When gaseous CoH(CO)2 is calculated with PW6B95-D3(BJ)//ωB97X-D3(BJ) (remark: the singlet is spin-contaminated, so the true gap may be twice this), the energy of the singlet relative to the triplet is 36.6 kJ/mol.

We ran rev-vdW-DF2//r2SCAN+rVV10 on tetrakis(dimethylamido)hafnium adsorbed on a full inhibitor layer of isopropanol (bound by iPrOH → C3H7O* + ½ H2; 3.8 per nm²), less one molecule per cell, on bare Ru(0001) surface (1.57 nm² surface unit cell) (remark: not checked against measurements; it binds more strongly between the inhibitors; the inhibitors move aside, over an unknown barrier) and found that its molecular adsorption energy (negative if bound) is -0.31 eV.

We ran r2SCAN+rVV10 on an interfacial Si dangling bond (O₂Si back-bonds) at the Si(110)/SiO2 interface (1.4 Å into the amorphous SiO2 from interface 1, total charge 0, reaction: Si• + NH3 → Si-NH2 + H) (remark: one path at one site in one model; the released atom ends up bonded, not free; an end point may not be fully relaxed; the path dips below its end; not checked against measurements) and found that its energy of the final state relative to the neutral dangling bond alone and NH3 in the gas is -0.52 eV.

We ran rev-vdW-DF2//r2SCAN+rVV10 on the reaction CoCp(CO)2 → Co(CO)2* + C5H5* (CoCp(CO)2 = dicarbonyl(cyclopentadienyl)cobalt) on bare TiN(100) surface (1.16 nm² surface unit cell) (remark: r2SCAN+rVV10 missed its lab check on barriers; a higher saddle may lie on the way; a lower path may exist; the adsorbed molecule has a nearly broken bond; the saddle may be that of another motion) and found that its activation barrier (from the adsorbed state) is 1.24 eV.

When HCl/CoAl(110) with mixed Al/Co termination is calculated with detailed balance with unit sticking on optB88-vdW//rev-vdW-DF2 (remark: the same calculation in rev-vdW-DF2 missed its lab check on binding energies), the log10 of the desorption rate constant in s⁻¹ (200 °C) is 11.2, the log10 of the desorption rate constant in s⁻¹ (300 °C) is 11.6 and the log10 of the desorption rate constant in s⁻¹ (400 °C) is 11.8.

We ran harmonic transition-state theory on rev-vdW-DF2 on cyclo[CH2CH2CH2CH2CH2CH2]* → cyclo[CH2CH2CH2CH2CH2CH]* + H* on Si-terminated tetragonal WSi2(112) (remark: this method missed its lab check on barriers) and found that its log10 of the forward rate constant in s⁻¹ (200 °C) is -0.2, its log10 of the forward rate constant in s⁻¹ (300 °C) is 1.9, its log10 of the forward rate constant in s⁻¹ (400 °C) is 3.5, its log10 of the backward rate constant in s⁻¹ (300 °C, per site at unit coverages) is -5.2 and its log10 of the reaction probability per collision from the gas (300 °C) is -9.6.

We ran HSE06 on r2SCAN geometries on a Ga atom (bonded to 4 O; 2.95 Å from the defect) at interstitial H (charge -1; as a hydroxyl; nearest metals Ga at 2.6 Å, Ga at 2.6 Å, Ga at 2.8 Å, Ga at 2.9 Å and Ga at 3.1 Å) in amorphous Ga2O3 (a-Ga2O3) (remark: such values missed their lab check; a learned potential made the glass; metals trap two of the electrons, and in HSE06 such forms are almost never as stable as charge +1; includes a lasting rearrangement of the glass; the sign means little, as η is near 1) and found that its quadrupole coupling C_Q of ⁷¹Ga is -24.1 MHz.

When Li on Zn's site in InGaZnO4 (space group P2/m) (Ga and Zn ordered in rows, charge +1, spin 1, about C1 symmetry, nucleus: Ga with 4 O at 1.84 to 1.87 Å, 2.66 Å from the atom with the most spin) is calculated with HSE06 (remark: the isotropic part lacks core polarization), the principal ⁶⁹Ga hyperfine value (smallest in size) is -17.2 MHz, the principal ⁶⁹Ga hyperfine value (middle in size) is -17.6 MHz and the principal ⁶⁹Ga hyperfine value (largest in size) is -18.2 MHz.